Calculated properties

We ran PBEsol + Boltzmann transport with a constant mean free path on LaRhIn in P-62m (structure optimized with r2SCAN) (remark: the same calculation in r2SCAN missed its lab check; a component's sign depends on the scattering that is assumed) and found that its ordinary weak-field Hall coefficient at 295 K (negative if electron-like) (field along a) is -1.44 ×10⁻¹⁰ m³/C, its ordinary weak-field Hall coefficient at 295 K (negative if electron-like) (field along c) is 1.73 ×10⁻¹⁰ m³/C and its ordinary weak-field Hall coefficient at 295 K (negative if electron-like) (averaged over directions) is -0.381 ×10⁻¹⁰ m³/C.

When the reaction Si3H8(g) → Si2H5* + SiH3* (dissociative adsorption) at the two atoms of one dimer (bare Ge and bare Ge) on otherwise chlorine-covered germanium (001)-(2×1) surface (2.56 nm² surface cell) is calculated with r2SCAN+rVV10 (remark: this method missed its lab check on barriers; one fragment hasn't reached its own site), the activation barrier (from the adsorbed state) is 0.30 eV, the transition-state energy (relative to the separated reactants) is -0.60 eV and the overall barrier (largest rise from any state to a later one) is 0.30 eV.

We ran r2SCAN on a Ga atom (with a share of the trapped electrons; neighbours O at 1.87, 1.87 and 1.88 Å; nearest metal Ga at 2.38 Å; 4.71 Å from the defect) at interstitial H (charge -1; as a hydroxyl; nearest metals Ga at 2.4 Å, Ga at 2.4 Å, Ga at 2.8 Å, Ga at 3.0 Å and Ga at 3.3 Å) in amorphous Ga2O3 (remark: a learned potential made the glass; metals trap two of the electrons, and in HSE06 such forms are almost never as stable as charge +1; includes a lasting rearrangement of the glass) and found that its gain of s electrons in the atom's sphere (relative to the same atom without the defect) is 0.10.

When gaseous GaPh3 is calculated with PBE0-D3(BJ), the Ga-C distance (centre to ligand) is 1.947 Å, the intrinsic atomic orbital charge on the central Ga is 0.79 e and the Bader charge on the central Ga is 1.34 e.

We ran ωB97M-V//PBE0-D3(BJ) on the gas-phase reaction Zr(NMe2)4 + NH3 → Zr(NH2)(NMe2)3 + HNMe2 (remark: not checked against measurements) and found that its reaction enthalpy at 298 K is 5.4 kJ/mol, its Gibbs energy of reaction at 298 K and 1 bar is -6 kJ/mol, its Gibbs energy of reaction at 500 K and 1 bar is -15 kJ/mol and its Gibbs energy of reaction at 700 K and 1 bar is -25 kJ/mol.

We ran HSE06 ΔSCF on r2SCAN+rVV10 geometries on a Mo atom (in C8H20MoN3; bonded to 3 N, and to O of the surface) of the adsorbed product of the step O-Mo(NtBu)2(NMe2)* + NH3 → O-Mo(NtBu)2(NH2)* + HNMe2 (earlier: Mo(NtBu)2(NMe2)2 binds at O-H and loses NMe2 as HNMe2) on α-cristobalite SiO$_2$(101) surface with 4.9 single silanol groups per nm² (at a coverage of 0.61/nm²) (remark: not checked against measurements; the product may have lower forms; less sure for a transition metal in a compound) and found that its core-level Mo 3d5/2 binding-energy shift (relative to Mo bonded to 4 N in gaseous Mo(NtBu)2(NMe2)2) is 1.35 eV.

We ran r2SCAN on r2SCAN+rVV10 geometries on an O atom (bonded to H and O, and to Zn of the surface; donating an H bond to O) of intact adsorbed H2O2 on bare amorphous InGaZnO4 (coverage 0.86 per nm²) (remark: one small patch, and a learned potential made the glass; at best metastable, as a reacted form is lower) and found that its Bader charge of O (ground state) is -0.74 e.

When the reaction Mo(N(CH3)2)(NH)* → Mo(HN(CH3)2)N* on Mo/N-terminated β-Mo2N(001) is calculated with harmonic transition-state theory on RPBE//rev-vdW-DF2 (remark: the program warned about an electronic state), the log10 of the backward rate constant in s⁻¹ (300 °C) is 4.0.

When interstitial Au in beta-Si3N4 in P63/m (charge -1, atom: Au with 5 Si at 2.61 to 3.09 Å and 9 N at 2.65 to 2.92 Å, part of the defect) is calculated with PBEsol ΔSCF on r2SCAN geometries (remark: such values missed their lab check, which had only other elements; the frozen core may make Au's shifts too large), the core-level Au 4f binding-energy shift (relative to Au on Si's site at charge -3) is 0.69 eV.

When gaseous Rh(acac)2 (name: bis(acetylacetonato)rhodium) is calculated with binary-encounter-Bethe (BEB) theory on Hartree-Fock orbitals with an ωB97M-V threshold (remark: not checked against measurements; Hartree-Fock's electronic state may differ from DFT's), the total electron-impact ionization cross section at 50 eV is 29.4 Å², the total electron-impact ionization cross section at 70 eV is 32.1 Å², the total electron-impact ionization cross section at 100 eV is 32.1 Å², the total electron-impact ionization cross section at 200 eV is 26.6 Å², the total electron-impact ionization cross section at 500 eV is 16.2 Å² and the total electron-impact ionization cross section at 1000 eV is 9.94 Å².

When CH$_3$CH(CH$_2$)NC(CH$_3$)NCH(CH$_3$)CH$_3$_ads on cobalt (0001) is calculated with optB88-vdW//rev-vdW-DF2 (remark: the same calculation in rev-vdW-DF2 missed its lab check), the formation energy (against CH4(g), NH3(g) and H2(g)) is 5.70 eV.

When the decomposition of chemisorbed or physisorbed AlH$_3$Cl to surface-bound AlH$_2$Cl and H on Al/Ir-terminated IrAl(110) is calculated with r2SCAN+rVV10//rev-vdW-DF2 (remark: this method puts whole depositions too far uphill; a bond is so stretched that an adsorbate may be little more than its pieces), the reaction energy (each species adsorbed separately) is -0.79 eV.

We ran LAK on 9R metallic lithium in R-3m (remark: not checked against measurements) and found that its product ρλ of resistivity and mean free path (constant mean free path, along a) is 9.98 ×10⁻¹⁶ Ω m², its product ρλ of resistivity and mean free path (constant mean free path, along c) is 9.71 ×10⁻¹⁶ Ω m² and its product ρλ of resistivity and mean free path (constant mean free path, averaged over directions) is 9.89 ×10⁻¹⁶ Ω m².

We ran r2SCAN+rVV10 on a gain peak (mostly the scissor of PH2 bonded to Si) in the infrared difference spectrum (after less before, reacting groups only, field normal to the surface, 20 cm-1 line width) of the step PH3(g) → PH2* + H* (at two bonded surface atoms (bare Si and bare Si)) on Si(110) with adsorbed H covering the rest of the surface (cell area 1.3 nm²) (remark: the product may have lower forms) and found that its harmonic wavenumber is 1073 cm-1.

We ran r2SCAN + T-matrix and Boltzmann transport on Zr on the Sn site in rutile stannic oxide (direction-averaged, at a neutral defect density of 1e20 cm^-3) (remark: this method missed its lab check) and found that its reduction of the lattice thermal conductivity at 300 K is 7.3 % and its added thermal resistivity at 300 K is 1.7 m K/kW.

When B at the Σ3 (110) twist grain boundary in bcc Mo (interstitial, 4.75 solute atoms per nm²) is calculated with PBEsol + Landauer transport (remark: the same calculation in r2SCAN missed its lab check on pure metals' clean boundaries; may not be converged), the specific resistance added to the clean boundary's is 0.171 fΩ m², the specific resistance is 0.911 fΩ m², the mean electron reflection probability is 52.2 % and the Landauer conductance per area is 0.5726 ×10¹⁵ S/m².

When gaseous SiCl2(NEtMe) (name: dichloro(ethylmethylamido)silicon) is calculated with ωB97M-V//ωB97X-D3(BJ), the Si 3p share of the orbital emptied by vertical ionization is 28 %, the Si 3s share of the orbital emptied by vertical ionization is 23 %, the Cl 3p share of the orbital emptied by vertical ionization is 20 %, the N 2p share of the orbital emptied by vertical ionization is 18 %, the share of the orbital emptied by vertical ionization that lies outside the free atoms' occupied shells is 5 % and the root-mean-square radius of the orbital emptied by vertical ionization is 1.9 Å.

We ran PBEsol on TiO$_2$ in the rutile structure with Zn on 1 of the Ti sites and 1 O site left vacant in 8 formula units (lowest-energy configuration found, relaxed to zero stress, space group Cm) (remark: not checked against measurements) and found that its lowest zone-center optical phonon (23-atom cell, no LO-TO splitting) is 62 cm-1 and its highest zone-center optical phonon (23-atom cell, no LO-TO splitting) is 842 cm-1.

We ran RPBE//rev-vdW-DF2 on CH$_2$CH_ads on nickel (111) (remark: the same calculation in rev-vdW-DF2 missed its lab check) and found that its formation energy (against CH4(g) and H2(g)) is 2.69 eV.

We ran transition-state theory on optB88-vdW//r2SCAN+rVV10 on tetraisopropoxohafnium adsorbed on a full inhibitor layer of butanethiol (bound by BuSH → C4H9S* + ½ H2; 5.7 per nm²) on clean Ru(0001) (1.57 nm² supercell, gas pressure 10 Pa) (remark: not checked against measurements; with estimated vibrations) and found that its log10 of the equilibrium fractional coverage by the intact molecule, ignoring reactions (250 °C) is -6.1.

When a free-standing rock-salt (Fm-3m) MgO(110) slab with 16 cation layers (clean surface) is calculated with r2SCAN+rVV10 (remark: not checked against measurements), the spacing between cation layers 1 and 2 (counted from the surface, mean of both faces) is 1.283 Å, the spacing between cation layers 2 and 3 (counted from the surface, mean of both faces) is 1.576 Å, the spacing between cation layers 3 and 4 (counted from the surface, mean of both faces) is 1.446 Å, the spacing between cation layers 4 and 5 (counted from the surface, mean of both faces) is 1.495 Å, the spacing between cation layers 5 and 6 (counted from the surface, mean of both faces) is 1.474 Å and the spacing between cation layers 6 and 7 (counted from the surface, mean of both faces) is 1.484 Å.

We ran ωB97M-V//ωB97X-D3(BJ) on the gas-phase dissociative electron attachment e⁻ + WF5(OEt) → WF4(OEt)⁻ + F (remark: not checked against measurements) and found that its thermochemical threshold energy at 0 K is 3.08 eV.

We ran r2SCAN on an O atom (neighbours Ga at 1.83 Å (which has 4 O), In at 2.16 Å (5 O), In at 2.30 Å (5 O), In at 2.55 Å (4 O); 2.75 Å from the defect) at an O vacancy holding one H (charge -1; as H on metal; the missing O was bonded to 2 In, 1 Ga and 1 Zn; nearest metals Ga at 1.8 Å, In at 1.9 Å, Zn at 2.6 Å, In at 3.0 Å and Ga at 3.6 Å) in amorphous indium gallium zinc oxide with an atomic ratio of In:Ga:Zn = 1:3:2 (remark: such values missed their lab check; a learned potential made the glass; it may ionize in a larger cell; metals trap two of the electrons, and in HSE06 such forms are almost never as stable as charge +1) and found that its quadrupole coupling C_Q of ¹⁷O is -2.74 MHz and its field-gradient asymmetry η is 0.60.

We ran PBEsol ΔSCF on r2SCAN+rVV10 geometries on a C atom (in C9H15Pt; bonded to 3 H and Pt; C-Pt 2.05 Å) of the adsorbed product of the step Pt(MeCp)Me3 → C9H15Pt* + H* (Pt(MeCp)Me3 dissociates at a C-H bond of the ring's methyl) on clean Ir(111) (at a coverage of 0.98/nm²) (remark: not checked against measurements; the product may have lower forms; a charge-transfer final state, so the main line may lie higher) and found that its core-level C 1s binding-energy shift (relative to C bonded to 3 H and Pt in gaseous Pt(MeCp)Me3, after adding the adsorbate-free surface's work function) is 0.34 eV.